Calculated properties

We ran r2SCAN+U on trigonal Ba5O14V5 [P-3m1, No. 164] and found that its compression modulus is 98 GPa.

We ran DFT (r2SCAN) on alpha-NaO5PTi and found that its compression modulus is 97 GPa.

We ran DFT (r2SCAN) on trigonal HfNa2O6Te [P-31c, No. 163] and found that its compression modulus is 82 GPa.

When monoclinic CuO6Sr3 [P21/c, No. 14] is calculated with r2SCAN+U, the compression modulus is 88 GPa.

When Lu2BiSc(BO3)4 [P1] is calculated with DFT (r2SCAN), the compression modulus is 100 GPa.

We ran DFT (r2SCAN) on Co7Zn4Si [Immm] and found that its compression modulus is 167 GPa.

When tetragonal Mg10Sb2Te7 [I-4m2, No. 119] is calculated with r2SCAN+rVV10, the compression modulus is 39 GPa.

When cubic C27NdTa26 [Fm-3m, No. 225] is calculated with DFT (r2SCAN), the compression modulus is 325 GPa.